[optPBE-vdW] LaPd (Pnma), Ag dopant on a Pd site, 1/16 substitution (remark: doubtful: it includes the strain energy of another functional's geometry): substitution energy = 1.1 eV
[HSE06] SrSn2Te3 (C2/m), S dopant on a Te site (site 1 of 2), 1/15 substitution (remark: doubtful: the cells may differ in a second way, such as a distortion that only some of them made, so their differences needn't come from the stated change): substitution energy = -0.4 eV